Q: What does revTPSS give for VW2N3 (space group P-62c) (remark: doubtful: it includes the strain energy of another functional's geometry)?
A: The mixing energy relative to WN and VN in the P-6m2 structure is -75.37 meV/atom.

Q: What does PBEsol give for VWN2 (space group P-62m) (remark: doubtful: the cell and its end members may not have kept one structure)?
A: The mixing energy relative to WN and VN in the P-6m2 structure is -98.11 meV/atom.

Task: estimate the vdW-DF-cx result for V5WN6 (space group P-62m) (remark: doubtful: it includes the strain energy of another functional's geometry).
Answer: mixing energy relative to WN and VN in the P-6m2 structure -61.81 meV/atom